{"formula": "ordered Sc0.125Al0.875N", "sg": "Cm, monoclinic", "case": "substitutional Ru impurity at the Al site, alloy with ordered site occupancy, 2a crystallographic site with 4 adjacent nitrogen atoms, 1.91 Å away on average", "xc": "HSE06", "distance between Ru and its nearest neighbor N in the -3 charge state [Å]": 2.07, "off-center displacement of Ru (charge state -3) [Å]": 0.48}